| compound | symmetry | system | method | remark | surface energy σ [J m⁻²] |
|---|---|---|---|---|---|
| C1 Si4(100) surface | I4̄m2 | 3.5 Å film | DFT (LDA) | doubtful: it includes the strain energy of another functional's geometry | 1.11 |
| Pb1 S3 Zr1(010) surface | Pnma | 3.7 Å film | DFT (LDA) | - | 0.50 |
| CsRbO2 | Imm2 | (100) surface, 8.4 Å film | DFT-r2SCAN | - | 0.40 |
| N2 Ta1 V1(100) surface | Imm2 | 5.7 Å film | DFT-PBEsol | - | 3.39 |
| lithium hafnate(100) surface | C2/m | 4.7 Å film | MACE-MPA-0 (machine-learned potential) | - | 0.56 |
| rock-salt lead telluride(001) surface | - | 6.6 Å film | PET-MAD-S 1.6 (machine-learned potential) | - | 0.17 |
| C1 N3 Zr4(010) surface | C2/m | 8.1 Å film | DFT-PBEsol | - | 3.07 |
| rutile germanium dioxide(110) surface | P4₂/mnm | 9.4 Å film | rigid-ion Morse (force field) | - | 1.97 |